Simulation summary

| formula | symmetry | theory | result |
|---|---|---|---|
| K₃Mn₂NiP₃ | P4/nmm, no. 129 | r2SCAN | maximum on-site magnetic moment 3.85 Bohr magnetons; saturation magnetization 0.00 T; absolute spin polarisation at the Fermi level 0.0 %; energy gain of the FM state over the most stable alternative spin configuration -497 meV per magnetic atom |
| Ba₂Pd₄GaSn | Pnnm, no. 58 | r2SCAN+rVV10 | mass per unit volume 7.56 g/cm3; cohesive energy per atom 4.29 eV/atom; density of states at the Fermi level 0.472 per eV per atom |
| FeGeOsO₆ | P312, no. 149 | r2SCAN+U | atomic volume 10.3 Å3/atom |
| CaRh₃B₂ | P6/mmm, no. 191 | r2SCAN | bulk modulus B0 207 GPa |